Calculations on YMnC2 (Cmcm) with r²SCAN yield a formation energy of -0.35 eV/atom.

With r²SCAN, we obtain for PrRu2Ge2 (I4/mmm) a formation energy of -0.71 eV/atom.

Calculations on AuAs2 (C2/c) with r²SCAN yield a formation energy of -0.04 eV/atom.

With r²SCAN, we obtain for AcCu2Al5 (Immm) a formation energy of -0.38 eV/atom.

Calculations on YIn(BO3)2 (R-3) with r²SCAN yield a formation energy of -2.82 eV/atom.

With r²SCAN, we obtain for SrMgO2 (P3_121) a formation energy of -2.85 eV/atom.

With r²SCAN, we obtain for Hf2TiN3 (P-3m1) a formation energy of -1.88 eV/atom.

With r²SCAN, we obtain for BaMg5Bi4 (P-3m1) a formation energy of -0.55 eV/atom.

With r²SCAN, we obtain for MgZnS2 (I-42d) a formation energy of -1.30 eV/atom.

With r²SCAN, we obtain for gamma-TaON a formation energy of -2.14 eV/atom.

With r²SCAN, we obtain for BaY2Si2O7F2 (P-1) a formation energy of -3.67 eV/atom.

Calculations on Ga4AlAs5 (R3m) with r²SCAN+rVV10 yield a formation energy of -0.47 eV/atom.

Calculations on Fe5Ni4 (I4/mmm) with r²SCAN yield a formation energy of -0.09 eV/atom.

With r²SCAN, we obtain for Ni4Ga3Ge (R3) a formation energy of -0.36 eV/atom.

Calculations on AsSe3 (C2/c) (no spin) with r²SCAN+D4 yield a formation energy of -0.05 eV/atom.

With r²SCAN, we obtain for Pb2Y2O7 (Fd-3m) a formation energy of -2.32 eV/atom.

With r²SCAN, we obtain for Ta2VO6 (P42/mnm) a formation energy of -2.97 eV/atom.

Calculations on SrMg5Sb4 (P-3m1) with r²SCAN yield a formation energy of -0.71 eV/atom.

With r²SCAN, we obtain for Li2SrZn4 (I4/mmm) a formation energy of -0.19 eV/atom.

With r²SCAN, we obtain for IrPt2 (Cmcm) a formation energy of 0.08 eV/atom.

Calculations on CoNiSi4 (R-3m) with r²SCAN yield a formation energy of -0.42 eV/atom.

Calculations on Mg2TeSe (R3m) with r²SCAN+rVV10 yield a formation energy of -1.21 eV/atom.

With r²SCAN+rVV10, we obtain for Pa2VS6 (P2_1/c) a formation energy of -1.72 eV/atom.

Calculations on La2SnTe (C2/c) with r²SCAN+rVV10 yield a formation energy of -1.43 eV/atom.